DFT results

Compound & Symmetry & Case & Functional & Change in total cell magnetization due to one vacancy [μB] \\
\hline
Cu2SiSe3 & Cc & neutral Se vacancy & r2SCAN+rVV10 & 0.00 \\
HfSnO4 & Cmmm & neutral O vacancy & r²SCAN & 0.00 \\
H-type La₂Si₂O₇ & - & neutral missing O atom & r²SCAN & 0.00 \\
Ni₂Fe₃Nb(PO₄)₆ & R3 & neutral missing O atom & r2SCAN+U & 0.00 \\